At the r2SCAN+rVV10 level, Co3CuIn4 (P3m1) shows a cell volume per atom of 17.5 Å3/atom.
According to DFT-LDA, WRu (Pm-3m) has a cell volume per atom of 14.5 Å3/atom.
At the r2SCAN meta-GGA level, Pt₂In (P6₃/mmc, #194) shows an enthalpy of formation of -0.42 eV per atom.
At the DFT (PBEsol) level, PdAu₂In₆ (C2/m, #12) (C2/m order) shows a cell volume per atom of 22.4 Å3/atom.
According to r2SCAN meta-GGA, Ag₉Cu₃Sn₄ (Pm, #6) (-1.5% biaxial strain in the (010) plane) has a density of states within about 0.4 eV of the Fermi energy of 0.234 states/eV per atom and a mean in-plane stress σ_∥ (positive = tensile) of -2.120 GPa.
At the vdW-DF level, Lu₄AuCu₂Ga (R-3m, #166) (on the lattice of Sc4AuCu2Ga) shows a density of states within about 0.2 eV of the Fermi energy of 0.580 states/eV per atom.
According to PET-MAD-S 1.6+D3(BJ) (machine-learned potential), C₆H₂Br₄ (P2₁/c, #14) has an enthalpy of formation of -0.01 eV per atom.
At the DFT (PBEsol) level, KNbN₂ (Fd-3m, #227) (remark: doubtful) shows a reciprocal of the direction-averaged inverse hole effective mass of 0.489 m₀.